First-principles data

Formula  Symmetry  Case  Method  Remark  Result  measured
Mg2RhAu  Fm-3m  (110) surface, 4.5 Å film  HSE06  doubtful: it includes the strain energy of another functional's geometry  surface energy per unit area 1.13 J m⁻²  -
BaAu2Ga2  I4/mmm, No. 139  Pd on the Au site (PdAu), on 1 of 10 sublattice sites  r2SCAN+SOC  doubtful: it includes the strain energy of another functional's geometry  substitution energy -0.04 eV  -
bct Sn  I4/mmm, No. 139  (001) face, 16.9 Å thick layer  HSE06  doubtful: it includes the strain energy of another functional's geometry  surface energy per unit area 0.34 J m⁻²  Sn (I41/amd): mean surface energy 0.68 J/m² (at the melting point)
Ca3MgPd8  Cm, No. 8  neutral antisite Mg on the Pd sublattice (MgPd) (site 3 of 4), periodic cell with 36 atoms  rev-vdW-DF2  -  electronic DOS in a window of about ±0.4 eV centered on the Fermi energy 0.499 states/eV per atom  -
Mg3Cd4S4Se3  P1, No. 1  Bi on the S site (BiS) (next to 1 Cd and 3 Mg), on 1 of 8 sublattice sites  r2SCAN  -  substitution energy 3.98 eV  -
zeta′-Au5Sn  -  Cu on the Au site (CuAu) (next to 10 Au and 2 Sn), on 1 of 20 sublattice sites  SOGGA  -  electronic DOS in a window of about ±0.4 eV centered on the Fermi energy 0.294 states/eV per atom  -
ScPdIn2  C2/m, No. 12  -  r2SCAN  -  formation energy from the elements -0.63 eV atom⁻¹  -
CuSbSeTe  C2/m, No. 12  -  MACE-MPA-0+D3(BJ) (machine-learned potential)  -  volume 24.7 Å³ per atom  -
Cd3ZnS4  Cc, No. 9  neutral Cd vacancy (VCd) (site 3 of 3), 32-atom supercell, elemental reference states  MACE-MPA-0 (machine-learned potential)  -  energy of formation 2.68 eV  -
Nb5Mo  P4/mmm, No. 123  (110) face, 6.9 Å thick layer  r2SCAN+SOC  -  electronic DOS in a window of about ±0.2 eV centered on the Fermi energy 1.045 states/eV per atom  -
LiNbO3-type ZnTiO3  -  Re on the Ti site (ReTi), on 1 of 8 sublattice sites  HSEsol  doubtful: differences from other cells or methods may come from unequal k-meshes, smearings or other settings  maximum atom-resolved spin moment 1.698 Bohr magnetons  -
Mn4FePtNi4  P4/m  -  PBEsol+DMFT  -  largest paramagnetic-state d-shell local moment at long times 3.601 Bohr magnetons; largest instantaneous d-electron local moment 3.746 Bohr magnetons  -
Ti2MnIr2NiAl2  P-4m2, No. 115  Ag on the Ni site (AgNi), on 1 of 4 sublattice sites  r2SCAN  -  electronic DOS in a window of about ±0.4 eV centered on the Fermi energy 0.368 states/eV per atom  -
Zr3VN4  Pm-3m, No. 221  -  r2SCAN  not the ground state  theoretical density 6.816 g/cm³; mean NN distance 2.263 Å; lattice parameter along the a axis 4.526 Å; mean separation ⟨d⟩ between zirconium and its 6 closest neighbors 2.263 Å; mean separation ⟨d⟩ between vanadium and its 6 closest neighbors 2.263 Å  -
CsRb3Ge2Cl6Br2  Amm2  -  GAM  -  formation energy from the elements -1.48 eV atom⁻¹  -
matlockite-type BaFI  -  S on the I site (SI), 25% S substitution  SCAN  -  cell spin magnetic moment 1 Bohr magnetons; maximum atom-resolved spin moment 0.523 Bohr magnetons  -